First-principles data

1. GaC$_{5}$NH$_{5}$I$_{3}$ (P$\bar{1}$): r2SCAN+rVV10 2p-projected electron count per N site in the occupied bands 3.5, normalized first moment of the occupied N 2p projected density of states about the VBM -5.61 eV, 1s-projected electron count per H site in the occupied bands 0.7, normalized first moment of the occupied H 1s projected density of states about the VBM -6.20 eV, 4s-projected electron count per Ga site in the occupied bands 1.0, normalized first moment of the occupied Ga 4s projected density of states about the VBM -6.85 eV
2. FeLaP (P4/nmm): r2SCAN+rVV10 5d-projected electron count per La site in the occupied bands 2.3, E$_{F}$-referenced center of mass of the occupied La 5d partial DOS -2.00 eV, 4f-projected electron count per La site in the occupied bands 0.2, E$_{F}$-referenced center of mass of the occupied La 4f partial DOS -1.83 eV, 3d-projected electron count per Fe site in the occupied bands 7.0, E$_{F}$-referenced center of mass of the occupied Fe 3d partial DOS -1.92 eV